Relaxed structures from a DFT study of interstitial H near the interface of HfSiO4 on Si(001)

They can include metastable forms and reference structures, such as a clean host or a free molecule. Learned potentials proposed many of the starting structures, and made any amorphous part.

A periodic cell (H5Hf19O88Si123, charge -1), relaxed in HSE06:
235
Lattice="10.8885 0 0 0 10.8885 0 -1.2979 0.0441 32.6726" pbc="T T T"
O 3.562 6.835 0.067
O 9.268 1.511 0.214
O 1.088 3.91 0.157
H 8.045 5.511 0.228
Si 0.193 5.25 0.466
Si 4.798 5.799 0.458
Si 5.618 10.278 0.505
Si 8.055 2.546 0.58
Si 10.356 0.407 0.741
Si 7.398 8.674 0.684
Si 2.201 2.889 0.814
Si 2.529 7.934 0.755
Si 8.883 4.654 1.182
Si 6.495 1.271 1.805
Si 6.39 6.914 1.843
Si 3.808 4.167 1.912
Si 3.811 9.555 1.884
Si 9.178 9.604 1.901
Si 1.08 6.719 2.084
Si 0.986 1.458 2.164
Si 7.847 5.531 3.099
Si 5.172 2.705 3.159
Si 10.445 2.964 3.221
Si 10.549 8.19 3.233
Si 2.442 0.015 3.256
Si 7.868 0.058 3.321
Si 5.076 8.187 3.313
Si 2.475 5.421 3.42
Si 6.571 4.083 4.5
Si 3.805 1.39 4.592
Si 9.28 1.455 4.604
Si 9.196 6.813 4.57
Si 1.076 9.524 4.592
Si 6.5 9.543 4.631
Si 1.041 4.041 4.67
Si 3.804 6.824 4.716
Si 10.604 0.027 5.932
Si 5.222 5.426 5.942
Si 5.149 0.031 5.97
Si 2.444 2.719 5.989
Si 7.888 2.756 5.951
Si 10.589 5.475 5.951
Si 2.413 8.191 6.005
Si 7.865 8.165 5.966
Si 1.077 1.353 7.336
Si 6.523 1.398 7.306
Si 3.829 4.091 7.303
Si 9.236 4.118 7.327
Si 1.044 6.826 7.328
Si 6.53 6.799 7.346
Si 9.252 9.543 7.289
Si 3.786 9.562 7.344
Si 7.884 0.012 8.637
Si 2.446 5.462 8.635
Si 2.43 0.017 8.718
Si -0.287 2.739 8.674
Si 5.177 2.75 8.671
Si 7.892 5.456 8.717
Si -0.297 8.194 8.673
Si 5.152 8.177 8.685
Si 3.827 1.398 10.028
Si 9.218 1.368 10.017
Si 1.107 4.106 10.011
Si 3.772 6.812 10.035
Si 9.253 6.844 10.047
Si 6.544 9.544 10.025
Si 6.515 4.09 10.066
Si 1.063 9.521 10.054
Si 5.188 0.032 11.371
Si 7.854 2.694 11.411
Si 2.495 2.777 11.376
Si -0.249 5.479 11.36
Si 5.142 5.469 11.398
Si 2.423 8.161 11.421
Si 7.887 8.186 11.414
Si -0.317 10.891 11.368
Si 1.106 1.374 12.618
Si 9.252 4.109 12.649
Si 3.836 9.553 12.704
Si 6.49 1.348 12.834
Si 3.833 4.118 12.815
Si 1.072 6.796 12.81
Si 6.496 6.827 12.754
Si 9.232 9.554 12.789
Si -0.227 2.751 13.913
Si 2.449 0.037 13.986
Si 7.858 5.395 14.025
Si -0.318 8.167 14.144
Si 5.173 8.243 14.126
Si 5.158 2.742 14.224
Si 2.473 5.471 14.19
Si 7.847 10.856 14.197
Si 9.316 1.443 15.273
Si 1.06 4.032 15.4
Si 9.092 6.817 15.412
Si 1.159 9.555 15.374
Si 3.674 1.376 15.488
Si 3.865 6.871 15.529
Si 6.612 4.069 15.557
Si 6.522 9.486 15.673
Si -0.124 0.185 16.569
Si -0.495 5.297 16.56
Si 5.634 5.873 16.688
Si 8.365 2.962 16.777
Si 2.744 8.525 16.802
Si 4.898 10.785 16.811
Si 2.013 2.433 16.863
Si 7.331 7.537 16.872
O 9.367 4.198 17.219
O 0.906 1.259 17.326
O 3.847 9.641 17.513
H 9.996 10.33 17.596
O 0.315 6.173 17.66
O 5.355 0.809 18.102
O 8.218 2.051 18.093
H 5.252 5.515 18.076
O 2.08 8.202 18.263
O 2.363 2.96 18.351
O 7.644 7.526 18.484
Hf 0.594 7.158 19.29
O 3.162 0.642 19.618
Si 4.792 0.996 19.599
O -0.313 0.442 19.822
O 9.928 8.552 19.76
Hf 8.843 1.719 19.946
Hf 3.205 9.413 19.876
Hf 1.531 2.099 19.979
O 9.823 5.878 20.003
O -0.107 3.254 20.148
O 4.159 7.729 20.062
O 5.094 2.444 20.221
O 7.512 0.387 20.294
O 4.35 5.045 20.256
O 1.961 6.248 20.302
O 1.281 9.215 20.319
O 8.338 3.634 20.443
Hf 8.249 7.282 20.352
Si -0.218 9.836 20.491
O 5.21 10.536 20.464
Si 9.725 4.384 20.717
Si 3.526 6.372 20.721
Si 4.256 3.617 21.008
O 2.715 3.175 21.081
O 7.6 8.981 21.255
Si 6.631 10.358 21.431
O 7.061 6.226 21.654
O 1.395 0.945 21.876
O 3.181 9.765 22.043
O -0.608 9.896 22.049
O 9.342 1.648 22.095
O 9.969 4.731 22.289
O 3.627 6.595 22.295
O 9.298 7.355 22.332
O 4.914 3.868 22.5
O 6.933 0.559 22.644
O 5.748 9.243 22.599
Si 2.673 0.297 22.705
O 3.825 1.365 22.922
Si 8.035 1.659 23.114
Si 9.665 6.036 23.209
Hf 7.352 7.995 23.179
Hf -0.173 0.379 23.306
Hf 6.563 5.025 23.334
Hf 4.142 8.197 23.329
O 7.362 3.102 23.361
O 5.745 6.961 23.884
O 8.259 5.897 24.044
O 2.1 7.986 24.025
O 1.854 10.891 24.084
Hf 4.565 2.685 24.216
O 0.047 6.197 24.164
O 8.922 0.981 24.338
O 7.871 9.114 24.65
Si 1.343 6.82 24.877
O -0.227 10.014 24.939
O 5.665 1.285 24.995
O 5.627 4.38 25.15
O 2.423 5.656 25.205
O 3.981 9.207 25.175
O 2.999 3.119 25.332
Hf 1.762 9.43 25.724
Hf 8.874 10.302 25.79
Si 2.516 4.392 26.212
O 0.96 7.682 26.188
Si 5.913 1.09 26.557
Si 4.52 9.274 26.71
O 7.45 0.669 26.884
O -1.042 1.161 26.943
O 1.065 4.271 26.94
O 5.644 8.173 27.079
O 5.059 10.738 27.083
O 5.609 2.498 27.241
Hf 5.699 4.425 27.232
O 1.235 10.68 27.163
O 3.586 4.633 27.432
O 8.987 9.174 27.412
O 3.146 9.112 27.523
Si 0.23 0.779 27.815
O 7.614 4.708 27.759
O 1.129 2.022 28.413
Hf 8.432 1.075 28.643
Si 5.794 7.668 28.639
O 5.17 6.168 28.664
Hf 0.588 4.102 28.788
O 9.565 3.178 28.881
Si 8.486 8.887 28.916
Si 8.635 4.56 29.008
O 7.38 7.691 29
O 3.526 0.862 29.098
O -0.938 5.573 29.085
O -0.56 0.277 29.166
O 5.236 3.82 29.472
O 7.863 10.266 29.469
Si 2.296 1.711 29.607
O 7.125 2.052 29.633
O 1.624 5.731 29.614
O 4.91 8.599 29.592
Hf 3.666 5.064 29.723
Hf 3.357 9.809 29.734
O -1.079 8.507 29.835
O 2.393 3.325 29.903
O 1.622 8.814 29.962
O 7.7 4.461 30.341
Si 6.501 3.326 30.363
Hf 0.214 7.045 30.423
O 1.564 0.693 30.638
Hf 0.174 10.13 30.79
O 3.946 5.401 31.604
O 3.847 10.282 31.614
O -0.848 6.1 31.728
O 5.997 2.958 31.831
H 6.5 8.32 31.98
O 0.395 8.463 32.084
O -1.059 10.854 32.073
H 1.583 2.251 32.364

A periodic cell (H5Hf19O88Si123, charge -1), relaxed in HSE06:
235
Lattice="10.8885 0 0 0 10.8885 0 -1.2979 0.0441 32.6726" pbc="T T T"
O 1.119 3.947 0.114
O 9.216 1.457 0.196
H 4.945 7.682 0.16
Si 4.703 6.157 0.254
Si 0.165 5.223 0.516
Si 5.643 10.218 0.506
Si 10.357 0.392 0.681
Si 8.053 2.507 0.657
Si 2.38 7.872 0.694
Si 7.432 8.609 0.71
Si 2.275 2.968 0.771
Si 6.439 1.253 1.797
Si 9.287 4.165 1.788
Si 3.85 4.342 1.801
Si 6.496 6.753 1.814
Si 3.827 9.404 1.805
Si 9.198 9.599 1.89
Si 1.075 1.422 2.041
Si 1.024 6.716 2.132
Si 5.147 2.79 3.09
Si 7.926 5.492 3.178
Si 2.488 10.844 3.19
Si 7.851 0.048 3.285
Si 10.587 2.827 3.297
Si 5.16 8.089 3.25
Si 10.531 8.208 3.268
Si 2.498 5.444 3.391
Si 3.807 1.408 4.516
Si 6.554 4.089 4.513
Si 9.224 1.427 4.615
Si 9.21 6.83 4.624
Si 1.09 9.541 4.579
Si 6.491 9.523 4.593
Si 1.079 4.106 4.684
Si 3.824 6.836 4.699
Si 5.147 0.044 5.918
Si 10.614 0.037 5.924
Si 5.21 5.432 5.947
Si 2.442 2.7 5.962
Si 7.872 2.771 5.96
Si 10.6 5.496 5.983
Si 2.432 8.208 5.988
Si 7.847 8.178 5.975
Si 1.075 1.363 7.334
Si 6.518 1.385 7.294
Si 3.819 4.085 7.289
Si 9.238 4.123 7.332
Si 1.075 6.841 7.332
Si 3.796 9.584 7.325
Si 9.25 9.554 7.28
Si 6.52 6.804 7.351
Si 7.884 0.016 8.637
Si 2.456 5.462 8.639
Si 2.434 0.023 8.709
Si -0.286 2.745 8.678
Si 5.173 2.744 8.658
Si 7.89 5.463 8.717
Si -0.29 8.204 8.662
Si 5.149 8.192 8.681
Si 3.826 1.402 10.025
Si 9.217 1.373 10.018
Si 1.108 4.114 10.013
Si 3.777 6.82 10.035
Si 9.256 6.852 10.04
Si 1.066 9.529 10.05
Si 6.545 9.549 10.026
Si 6.51 4.091 10.056
Si 5.187 0.037 11.37
Si 7.85 2.7 11.408
Si 2.496 2.783 11.376
Si -0.25 5.487 11.358
Si 5.146 5.473 11.396
Si 2.422 8.165 11.42
Si 7.89 8.19 11.412
Si -0.316 10.896 11.366
Si 1.107 1.379 12.619
Si 9.251 4.115 12.647
Si 3.836 9.556 12.703
Si 6.488 1.353 12.833
Si 3.834 4.124 12.815
Si 1.072 6.8 12.81
Si 6.501 6.829 12.755
Si 9.234 9.558 12.788
Si -0.227 2.757 13.913
Si 2.449 0.041 13.987
Si 7.86 5.398 14.03
Si -0.318 8.169 14.144
Si 5.175 8.245 14.125
Si 5.158 2.747 14.226
Si 2.474 5.475 14.19
Si 7.845 10.86 14.195
Si 9.313 1.447 15.271
Si 1.061 4.035 15.403
Si 9.093 6.821 15.417
Si 1.159 9.556 15.373
Si 3.675 1.381 15.491
Si 3.865 6.875 15.531
Si 6.614 4.071 15.561
Si 6.524 9.488 15.674
Si -0.128 0.184 16.563
Si -0.492 5.301 16.564
Si 5.635 5.877 16.69
Si 8.368 2.961 16.784
Si 2.743 8.529 16.807
Si 4.899 10.788 16.813
Si 2.01 2.433 16.868
Si 7.334 7.54 16.879
O 9.368 4.199 17.219
O 0.904 1.257 17.314
O 3.848 9.643 17.508
H 9.992 10.332 17.592
O 0.317 6.175 17.664
O 5.357 0.808 18.105
O 8.227 2.048 18.097
H 5.251 5.516 18.076
O 2.077 8.207 18.265
O 2.356 2.954 18.358
O 7.647 7.529 18.489
Hf 0.598 7.159 19.297
O 3.165 0.641 19.623
Si 4.795 0.994 19.604
O -0.307 0.441 19.828
O 9.931 8.553 19.765
Hf 3.209 9.415 19.898
Hf 8.846 1.715 19.958
Hf 1.536 2.099 20
O 9.826 5.878 20.007
O 4.164 7.728 20.054
O 5.099 2.443 20.224
O -0.102 3.254 20.158
O 7.511 0.386 20.3
O 4.356 5.044 20.257
O 1.969 6.249 20.303
O 1.284 9.211 20.329
O 8.342 3.632 20.443
Hf 8.252 7.284 20.362
Si -0.215 9.835 20.5
O 5.211 10.534 20.471
Si 9.727 4.384 20.721
Si 3.535 6.373 20.72
Si 4.265 3.618 21.014
O 2.725 3.174 21.093
O 7.604 8.982 21.266
Si 6.632 10.357 21.442
O 7.068 6.225 21.659
O 1.401 0.944 21.888
O 9.341 1.643 22.103
O 3.183 9.762 22.052
O -0.606 9.895 22.057
O 9.967 4.729 22.293
O 3.642 6.599 22.293
O 9.304 7.356 22.338
O 4.925 3.869 22.504
O 5.75 9.242 22.607
Si 2.675 0.292 22.722
O 6.93 0.562 22.651
O 3.837 1.349 22.942
Si 8.037 1.655 23.127
Si 9.672 6.035 23.214
Hf 7.361 7.999 23.195
Hf -0.175 0.371 23.324
Hf 6.574 5.026 23.343
Hf 4.149 8.192 23.346
O 7.368 3.102 23.363
O 5.753 6.959 23.895
O 2.106 7.976 24.025
O 8.267 5.902 24.052
O 1.852 10.883 24.096
Hf 4.588 2.679 24.219
O 0.058 6.186 24.163
O 8.921 0.978 24.351
O 7.869 9.125 24.659
Si 1.355 6.806 24.877
O -0.232 10.005 24.948
O 5.71 1.314 25.023
O 5.652 4.377 25.162
O 2.438 5.642 25.199
O 3.974 9.197 25.19
O 3.022 3.108 25.331
Hf 1.76 9.415 25.739
Hf 8.876 10.297 25.823
Si 2.534 4.38 26.211
O 0.971 7.663 26.19
Si 5.924 1.094 26.589
Si 4.515 9.282 26.727
O 7.442 0.632 26.947
O 1.087 4.263 26.943
O -1.063 1.16 26.955
O 5.671 8.21 27.085
O 5.019 10.763 27.071
Hf 5.742 4.428 27.239
O 1.212 10.66 27.169
O 5.658 2.499 27.296
O 3.613 4.618 27.422
O 9.02 9.138 27.411
O 3.145 9.099 27.543
Si 0.217 0.778 27.813
O 7.652 4.702 27.775
O 1.137 2.006 28.405
O 5.206 6.158 28.609
Si 5.827 7.664 28.631
Hf 8.418 1.072 28.708
Hf 0.6 4.088 28.795
O 9.565 3.157 28.904
Si 8.546 8.842 28.924
Si 8.66 4.556 29.037
O 7.412 7.667 28.996
O 3.535 0.834 29.094
O -0.565 0.277 29.164
O -0.907 5.545 29.152
O 5.262 3.826 29.538
O 7.915 10.221 29.485
Si 2.307 1.688 29.599
O 1.616 5.699 29.626
O 4.932 8.575 29.594
Hf 3.669 5.064 29.669
O 7.145 2.035 29.786
O -1.009 8.451 29.824
Hf 3.382 9.789 29.771
O 2.413 3.304 29.889
O 1.673 8.785 30.105
Si 6.532 3.365 30.44
O 7.725 4.492 30.363
O 1.577 0.67 30.63
Hf 0.239 6.964 30.608
Hf 0.168 10.103 30.761
O 3.924 5.587 31.493
O 3.935 10.324 31.608
O -1.082 6.119 31.801
O 6.077 3.167 31.967
H 6.551 8.302 31.996
O -1.078 10.925 31.988
O 0.175 8.541 32.151
H 1.648 2.312 32.327
O 1.726 6.647 32.437

A periodic cell (H9Hf38O176Si246, charge +1), relaxed in HSE06:
469
Lattice="10.8885 10.8885 0 -10.8885 10.8885 0 -1.2979 0.0441 32.6726" pbc="T T T"
O 3.663 6.781 0.035
O 1.213 3.933 0.08
O -1.652 12.345 0.137
O 1.194 14.827 0.093
O 3.598 17.707 0.089
O 9.25 12.311 0.161
Si 5.635 10.239 0.45
Si 4.829 16.662 0.439
Si 0.256 5.216 0.465
Si -5.263 10.247 0.455
Si 0.256 16.121 0.476
Si 4.809 5.755 0.608
Si 7.43 8.649 0.647
Si -3.462 8.662 0.638
Si 8.113 13.389 0.634
Si 2.598 7.893 0.711
Si 10.346 11.227 0.71
Si -0.553 11.252 0.695
Si -2.773 13.413 0.67
Si 2.557 18.815 0.733
Si 2.276 2.881 0.772
Si 2.277 13.778 0.762
Si -1.557 4.182 1.735
Si -4.438 6.877 1.796
Si -4.404 12.133 1.77
Si 6.49 12.127 1.763
Si -1.544 15.081 1.764
Si 6.474 6.884 1.855
Si -7.039 9.527 1.865
Si 3.86 9.511 1.855
Si -1.706 9.586 1.889
Si 9.186 9.568 1.905
Si 3.849 15.041 1.906
Si 3.805 4.126 1.995
Si 1.037 12.303 2.049
Si 1.04 1.406 2.06
Si 1.127 6.72 2.052
Si 1.113 17.619 2.072
Si -2.997 5.493 3.091
Si -2.985 16.371 3.132
Si -0.318 8.181 3.208
Si -8.415 10.88 3.242
Si 2.469 10.874 3.223
Si -5.683 13.56 3.189
Si 5.197 13.571 3.15
Si -0.326 19.062 3.236
Si -0.31 2.848 3.297
Si -5.759 8.15 3.289
Si 5.122 8.157 3.316
Si -3.032 10.925 3.292
Si 7.852 10.919 3.289
Si -0.3 13.734 3.311
Si 2.484 5.441 3.436
Si 2.515 16.317 3.392
Si -4.32 14.971 4.523
Si 6.568 14.973 4.493
Si -1.687 6.823 4.554
Si -4.387 9.536 4.623
Si 1.085 9.523 4.568
Si 6.506 9.54 4.637
Si -7.081 12.263 4.595
Si -1.663 12.318 4.614
Si 3.81 12.268 4.568
Si 9.223 12.316 4.607
Si -1.685 17.712 4.588
Si 1.084 20.413 4.579
Si 1.066 4.096 4.71
Si 3.822 6.831 4.727
Si 1.092 14.994 4.694
Si 3.827 17.716 4.704
Si -0.27 10.919 5.919
Si 10.615 10.922 5.921
Si 5.224 16.314 5.941
Si 2.447 2.708 5.993
Si -0.321 5.497 5.97
Si -3.015 8.171 5.96
Si 2.419 8.206 6.001
Si 7.869 8.171 5.978
Si -5.739 10.907 5.973
Si 5.143 10.918 5.966
Si 2.453 13.594 5.981
Si -3.005 13.656 5.974
Si 7.877 13.662 5.958
Si -5.668 16.315 5.96
Si -0.303 16.378 5.973
Si 2.427 19.086 5.993
Si -1.654 4.119 7.336
Si -4.35 6.799 7.338
Si 1.05 6.839 7.325
Si -7.099 9.558 7.347
Si -1.633 9.552 7.278
Si 3.788 9.567 7.347
Si 9.256 9.556 7.285
Si -9.813 12.243 7.339
Si 1.08 12.244 7.333
Si -4.37 12.279 7.308
Si 6.517 12.285 7.301
Si -7.065 14.98 7.307
Si -1.643 15.006 7.341
Si 3.829 14.98 7.296
Si 1.059 17.727 7.327
Si -4.353 17.689 7.353
Si 2.442 5.468 8.64
Si -3.001 10.902 8.639
Si 7.884 10.907 8.639
Si 2.449 16.352 8.636
Si -0.285 2.742 8.681
Si -2.998 5.461 8.721
Si -5.73 8.175 8.684
Si -0.293 8.206 8.671
Si 5.153 8.18 8.689
Si -8.455 10.905 8.719
Si 2.432 10.909 8.72
Si -5.715 13.635 8.675
Si -0.28 13.626 8.683
Si 5.174 13.638 8.671
Si -2.993 16.347 8.725
Si -0.289 19.094 8.671
Si -1.672 1.374 10.019
Si 1.105 4.112 10.014
Si -7.111 6.815 10.033
Si 3.772 6.818 10.036
Si -1.635 6.852 10.042
Si -4.344 9.546 10.024
Si 6.543 9.55 10.025
Si -7.065 12.287 10.031
Si -1.67 12.259 10.019
Si 3.824 12.291 10.03
Si 1.11 14.999 10.013
Si -1.632 17.741 10.044
Si -4.377 4.094 10.062
Si -9.822 9.528 10.057
Si 1.065 9.529 10.055
Si -4.376 14.981 10.063
Si -3.037 2.702 11.412
Si -5.747 5.472 11.401
Si -0.252 5.487 11.36
Si -8.462 8.165 11.422
Si -3.002 8.19 11.416
Si 2.423 8.168 11.424
Si -11.206 10.898 11.37
Si -5.702 10.922 11.374
Si -0.317 10.896 11.372
Si 5.185 10.925 11.374
Si -3.035 13.587 11.412
Si -8.396 13.67 11.379
Si 2.494 13.67 11.381
Si -5.747 16.361 11.399
Si -0.249 16.374 11.359
Si -3.001 19.08 11.414
Si -1.64 4.118 12.649
Si -9.786 12.269 12.621
Si 1.102 12.269 12.621
Si -1.639 15.005 12.647
Si -7.054 9.556 12.706
Si 3.832 9.558 12.705
Si -4.393 6.832 12.753
Si 1.071 6.803 12.809
Si -1.658 9.56 12.79
Si -4.4 12.242 12.832
Si 6.488 12.244 12.832
Si -7.057 15.011 12.815
Si 3.831 15.01 12.817
Si -4.394 17.722 12.751
Si 1.074 17.691 12.808
Si -1.658 20.449 12.788
Si -0.232 2.759 13.915
Si -0.234 13.646 13.916
Si -3.032 5.404 14.028
Si -8.442 10.933 13.989
Si 2.445 10.933 13.99
Si -3.031 16.293 14.024
Si -5.718 8.245 14.128
Si -0.319 8.173 14.146
Si 5.169 8.247 14.126
Si -0.316 19.063 14.143
Si 2.471 5.477 14.19
Si -3.043 10.862 14.199
Si 7.845 10.864 14.197
Si -5.733 13.635 14.226
Si 5.155 13.635 14.228
Si 2.472 16.365 14.191
Si -1.58 1.449 15.273
Si -1.581 12.337 15.276
Si 1.057 4.041 15.398
Si -1.799 6.828 15.414
Si -9.735 9.562 15.373
Si 1.152 9.562 15.373
Si 1.056 14.929 15.397
Si -1.796 17.716 15.408
Si -7.027 6.873 15.53
Si 3.86 6.875 15.529
Si -7.218 12.275 15.489
Si 3.668 12.276 15.489
Si -4.279 4.075 15.553
Si -4.278 14.964 15.551
Si -4.366 9.488 15.671
Si 6.519 9.493 15.668
Si -0.499 5.304 16.562
Si -11.018 11.082 16.568
Si -0.131 11.081 16.57
Si -0.498 16.193 16.561
Si -5.259 5.875 16.69
Si -5.257 16.767 16.686
Si -2.528 2.97 16.78
Si -8.149 8.531 16.802
Si 2.736 8.531 16.803
Si -5.994 10.79 16.81
Si 4.891 10.793 16.812
Si -2.529 13.859 16.783
Si -3.56 7.543 16.875
Si -8.882 13.331 16.863
Si 2.004 13.331 16.864
Si -3.558 18.436 16.862
O -1.521 4.201 17.219
O -1.522 15.091 17.22
O -9.988 12.155 17.324
O 0.901 12.154 17.324
O -7.048 9.647 17.509
O 3.837 9.649 17.511
H -0.897 10.335 17.597
H -0.897 21.225 17.595
O 0.306 6.183 17.662
O 0.311 17.07 17.66
O -2.686 2.064 18.096
H -5.642 5.51 18.076
O -5.536 11.696 18.103
O 5.346 11.703 18.103
O -2.69 12.957 18.1
H -5.635 16.406 18.073
O -8.81 8.207 18.264
O 2.075 8.208 18.265
O -8.536 13.86 18.351
O 2.349 13.863 18.351
O -3.254 7.54 18.488
O -3.248 18.437 18.474
Hf 0.577 7.174 19.29
Hf 0.589 18.058 19.289
O -7.738 11.538 19.615
O 3.147 11.544 19.618
Si -6.108 11.892 19.596
Si 4.779 11.896 19.598
O -0.978 8.567 19.768
O -11.211 11.35 19.825
O -0.337 11.35 19.828
O -0.969 19.458 19.757
Hf -2.061 1.738 19.949
Hf -7.692 9.421 19.872
Hf 3.188 9.426 19.865
O -1.08 5.894 20.008
Hf -2.066 12.627 19.954
Hf -9.376 12.992 19.972
Hf 1.517 13.003 19.978
O -1.077 16.785 20.002
O -0.122 3.265 20.148
O -6.737 7.74 20.071
O 4.141 7.745 20.08
O -0.125 14.155 20.149
O -5.809 13.346 20.207
O 5.083 13.345 20.216
O -6.567 15.951 20.237
O 1.936 6.266 20.311
O -9.617 9.231 20.313
O 1.264 9.237 20.31
O -3.395 11.295 20.312
O 7.495 11.297 20.301
O 4.337 15.948 20.25
O 1.949 17.152 20.308
Hf -2.639 18.201 20.336
Hf -2.649 7.301 20.355
O -2.564 3.65 20.452
Si -0.236 9.854 20.493
O -5.695 10.547 20.472
O 5.193 10.549 20.467
O -2.566 14.543 20.458
Si -0.226 20.742 20.489
Si -1.174 4.398 20.719
Si 3.502 6.385 20.721
Si -1.174 15.291 20.717
Si 3.515 17.273 20.723
Si -6.656 14.519 20.98
Si 4.243 14.519 20.998
O -8.189 14.064 21.08
O 2.704 14.073 21.082
O -3.299 8.995 21.269
O 7.587 8.999 21.255
Si -4.275 10.369 21.44
Si 6.614 10.375 21.43
O -3.836 17.129 21.633
O -3.837 6.24 21.663
O -9.506 11.843 21.882
O 1.373 11.849 21.883
O -7.726 9.764 22.049
O 3.157 9.768 22.045
O -0.619 20.797 22.049
O -1.563 1.659 22.107
O -0.622 9.913 22.056
O -1.573 12.553 22.114
O -0.928 4.742 22.292
O -7.271 6.6 22.3
O 3.61 6.591 22.301
O -0.924 15.638 22.289
O -1.604 18.262 22.337
O -1.599 7.368 22.351
O -5.991 14.776 22.473
O 4.903 14.771 22.491
O -5.155 9.248 22.607
O 5.733 9.253 22.598
Si -8.236 11.18 22.707
Si 2.649 11.188 22.704
O -3.985 11.454 22.663
O 6.912 11.456 22.653
O -7.07 12.236 22.938
O 3.809 12.246 22.928
Si -2.886 12.559 23.125
Si 8.014 12.558 23.12
Si -1.232 6.041 23.217
Hf -3.545 8.008 23.191
Si -1.232 16.939 23.209
Hf -3.546 18.904 23.176
Hf -4.332 5.043 23.318
Hf -6.759 8.2 23.331
Hf 4.123 8.206 23.311
Hf -11.083 11.284 23.3
Hf -0.2 11.293 23.303
Hf -4.329 15.947 23.265
O -3.554 3.109 23.367
O -3.584 13.994 23.36
O -5.153 6.968 23.893
O 5.735 6.965 23.864
O -8.803 7.991 24.039
O 2.078 7.988 24.031
O -2.646 16.791 24.032
O -2.639 5.9 24.052
O -9.056 10.899 24.09
O 1.828 10.896 24.085
O 0.042 6.178 24.181
Hf -6.304 13.576 24.163
Hf 4.558 13.578 24.189
O 0.031 17.092 24.179
O 8.898 11.879 24.348
O -1.999 11.893 24.357
O -3.042 9.133 24.67
O 7.841 9.123 24.663
Si 1.328 6.823 24.887
Si 1.33 17.711 24.889
O -0.245 20.917 24.948
O -0.252 10.041 24.956
O -5.196 12.248 25.041
O 5.659 12.208 25.018
O -5.256 15.299 25.142
O -5.27 4.385 25.16
O 2.427 5.674 25.247
O -6.931 9.228 25.18
O 3.954 9.213 25.167
O 2.415 16.551 25.228
O -7.846 14.022 25.33
O 3.004 14.01 25.328
Hf -9.162 9.44 25.715
Hf 1.717 9.444 25.708
Hf -2.044 10.329 25.799
Hf 8.85 10.314 25.789
Si 2.516 4.38 26.202
O 0.94 7.69 26.195
Si 2.52 15.274 26.214
O 0.949 18.577 26.201
Si -4.983 12.023 26.6
Si 5.898 11.991 26.574
Si -6.377 9.307 26.703
Si 4.505 9.283 26.69
O 7.424 11.546 26.915
O -3.46 11.577 26.949
O -1.083 1.169 26.968
O 1.08 4.249 26.952
O -1.074 12.064 26.982
O 1.072 15.146 26.952
O -5.245 8.216 27.084
O 5.63 8.18 27.07
O 5.035 10.745 27.077
O -5.863 10.782 27.077
Hf -5.127 15.344 27.132
Hf -5.18 4.427 27.199
O -9.703 10.639 27.208
O 1.193 10.641 27.206
O -5.239 13.43 27.333
O 5.642 13.388 27.306
O -1.917 9.198 27.426
O 3.589 15.494 27.446
O -1.916 20.067 27.414
O -7.735 9.127 27.543
O 3.149 9.107 27.533
O -7.302 15.487 27.464
O -3.263 4.733 27.729
O -3.238 15.609 27.71
Si -10.707 11.649 27.828
Si 0.2 11.658 27.833
O -9.792 12.891 28.416
O 1.118 12.893 28.422
O -5.71 6.151 28.624
Si 5.787 7.647 28.612
Si -5.103 7.66 28.624
O -5.69 17.008 28.6
Hf -2.483 11.981 28.7
Hf 8.382 11.963 28.676
Hf 0.569 4.074 28.785
Hf 0.6 14.974 28.792
O -1.333 3.212 28.873
Si -2.427 8.899 28.918
O -1.333 14.089 28.896
Si -2.423 19.773 28.907
Si -2.253 4.602 28.977
O -3.52 7.693 29.002
Si -2.235 15.485 28.973
O -3.523 18.566 28.99
O -0.919 5.601 29.061
O -7.379 11.725 29.086
O 3.523 11.718 29.086
O -0.921 16.488 29.062
O -11.5 11.174 29.192
O -0.592 11.179 29.199
Hf 3.644 5.015 29.546
O -3.05 10.271 29.494
O 7.821 10.25 29.474
O -5.999 8.55 29.609
O 4.862 8.493 29.605
Si -8.61 12.568 29.587
Si 2.301 12.575 29.596
O 5.259 14.708 29.554
O 1.642 5.707 29.655
Hf -7.548 9.765 29.684
Hf 3.338 9.763 29.674
O -5.679 14.714 29.667
Hf 3.683 15.929 29.703
O 1.611 16.594 29.652
O -1.102 8.503 29.84
O -3.729 12.953 29.827
O 7.177 12.966 29.787
O -1.101 19.383 29.832
O -9.288 8.784 29.937
O 1.596 8.779 29.919
O -8.487 14.195 29.859
O 2.408 14.189 29.894
O -3.161 4.553 30.324
O -3.177 15.45 30.303
Si -4.334 3.401 30.432
Hf 0.161 7.016 30.396
Si -4.322 14.289 30.445
Hf 0.171 17.899 30.412
O -9.349 11.577 30.636
O 1.567 11.553 30.63
Hf -10.714 10.096 30.757
Hf 0.186 10.1 30.761
O 3.85 10.233 31.574
O -7.051 10.267 31.581
O 3.969 16.277 31.592
O -0.93 6.088 31.73
O -6.829 16.059 31.75
O -0.949 16.981 31.737
H -4.331 8.31 31.943
H -6.119 15.395 31.916
H 6.556 8.257 31.961
O 6.131 14.08 31.966
O -4.773 14.178 32.005
O 0.443 8.397 32.056
O -11.939 10.771 32.074
O -1.054 10.779 32.067
O 0.407 19.305 32.065
H 1.668 13.123 32.333
H -9.166 13.143 32.359
